Simulation summary

With r2SCAN, we obtain for monoclinic Ti₄GaSn (No. 12) an ε1 at 633 nm of 5.7 and an ε″(633 nm) of 23.